Calculated properties

Crystal, System, Functional, Remark, Core-level O 1s binding-energy shift (relative to its element's mean in the defect-free film) [eV]
amorphous InGaZnO4 with a low mass density of 5.53 g cm⁻³, "O atom (neighbours Ga at 1.90 Å (which has 4 O), Zn at 1.95 Å (5 O), In at 2.07 Å (4 O); 2.65 Å from the defect) at an O vacancy holding one H (charge +1; as H on metal; the missing O was bonded to 4 In; nearest metals In at 2.2 Å, In at 2.3 Å, In at 2.5 Å, In at 2.5 Å and Ga at 3.5 Å)", r2SCAN ΔSCF, "not checked against measurements; a learned potential made the glass; without the cell's charged background, about 0.2 eV higher per unit of positive charge", 0.43